Computed values

Crystal & Symmetry & Case & Functional & Result \\
\hline
3R-MoTe₂ & - & Fe-for-Mo substitution, 8.33% Fe & LDA & total magnetic moment per cell 1.948 μB; largest on-site spin moment 1.368 μB \\
HfZr₂Si₃O₁₂ & P2 & - & revPBE & direction-averaged hole mass mh (harmonic mean) 2.442 m0 \\